TiSiC2 (P3m1), neutral C vacancy (next to 3 Si and 1 Ti), 36-atom cell, from the pure elements | PET-OMat-S+D3(BJ) (machine-learned potential) | defect formation energy: 1.7 eV